According to DFT-PBEsol, ordered ZnS0.5Se0.5 (space group No. 129) has an energy of formation of -0.48 eV/atom.

At the DFT-PBE level, AuCdSn2 intermetallic (space group No. 187) (P-6m2-ordered, unlike-pair fraction 75%) shows a density of states within about 0.4 eV of the Fermi level of 0.444 states/eV per atom.

At the DFT-PBEsol level, In2Al4NSb5 (space group No. 156) shows a density of 4.813 g/cm³, a mean distance to the nearest neighbour of 2.516 Å, a lattice constant a of 4.269 Å, a lattice constant c of 21.00 Å and a mean distance from the Al site to its first shell of neighbours of 2.547 Å.

According to rev-vdW-DF2, RhCu5Al6 intermetallic (space group No. 47) has a calculated band gap of 0.00 eV.

According to PBE0@PBE, Al3PAsSb (space group No. 156) (shear strain of +2.25% between the [0001] and [11-20] directions) has a calculated band gap of 1.72 eV.

According to DFT-PBE, AgTiS2 (silver titanium sulfide) (space group No. 12) (remark: doubtful: it includes the strain energy of another functional's geometry) has an energy of formation of -0.96 eV/atom.

According to DFT-PBE, TaNbRu5Co intermetallic (space group No. 71) (under uniaxial strain of -1.5% in the [100] direction) has a volume of 14.3 Å³/atom.

At the LAK level, HfGeSi2O8 (space group No. 71) shows a bulk modulus of 266 GPa.

According to DFT-PBE, GeSi5N8 (space group R-3m) (at 3 GPa) has a lattice constant a of 5.542 Å, a lattice constant c of 13.64 Å, a density of 4.464 g/cm³, a mean distance to the nearest neighbour of 1.821 Å, a shortest distance from N to its first shell of neighbours of 1.781 Å and a longest distance from N to its first shell of neighbours of 1.959 Å.

At the PBE+U level, NiCr2PtO6 (space group Cmmm) shows a lattice constant a of 7.332 Å, a lattice constant b of 9.963 Å and a lattice constant c of 3.031 Å.

According to DFT (LDA), NaCl-type CdTe (under uniaxial strain of -2.25% in the [110] direction) has a density of states within about 0.2 eV of the Fermi level of 0.463 states/eV per atom and a mean Fermi velocity of 5.741 10⁵ m/s.

According to DFT-PBE, YGaAlN3 (yttrium gallium aluminum nitride) (space group No. 44) has a mean electron mass of 0.18 m_e.